Computed values

monoclinic WMoTe₄ in P2₁/m by r²SCAN+D3(BJ) → density of states N(E) averaged over approximately E_F ± 0.4 eV 0.260 states/eV per atom
HfSiO4 in P-6m2 by GGA-PBEsol → computed widest band gap in the vicinity of the Fermi level 4.874 eV, computed highest occupied to lowest unoccupied eigenvalue gap 4.874 eV; vs experiment: HfSiO4 (amorphous): band gap 6.0 eV
monoclinic Hf₂Zr₃N₅ in C2/m by GGA-PBEsol → lattice constant a 10.66 angstrom, unit-cell parameter b 3.197 angstrom, lattice parameter c 7.855 angstrom, density 9.995 g/cm3, mean nearest-neighbour distance 2.247 angstrom, conventional unit-cell parameter β 119.6 deg
Hf2ZrC3 in P-3m1, (10-10) surface, 11.4 Å film by GGA-PBE → density of states N(E) averaged over approximately E_F ± 0.2 eV 0.502 states/eV per atom